First-principles data

crystal  symmetry  functional  EFG tensor eigenvalue V$_{zz}$ for La [×10²¹ V/m²]  La quadrupolar asymmetry parameter η$_{Q}$  size of the La NMR quadrupolar coupling C$_{Q}$ [MHz]  max. NQR freq. (La) [MHz]
LaNb3O9  P21/m  DFT-r2SCAN  15.7  0.13  78.3  16.7